DFT results

- amorphous InGaZnO4 with a low mass density of 5.53 g cm⁻³, Zn atom (neighbours O at 1.87, 2.02, 2.08 and 2.20 Å; H at 1.69 Å; nearest metal In at 2.90 Å; 1.69 Å from the defect) at interstitial H (charge 0; as H on metal; nearest metals Zn at 1.7 Å, In at 2.4 Å, Zn at 2.7 Å, Zn at 3.0 Å and Zn at 3.8 Å): HSE06 on r2SCAN geometries (remark: a learned potential made the glass; the structure isn't a minimum in HSE06; this form is never the stable one in HSE06) atomic s spin population ρ_s in the PAW sphere -0.012 electrons, p-electron spin moment of the atom within its PAW sphere 0.018 electrons, d spin density integrated over the atom's PAW sphere 0.083 electrons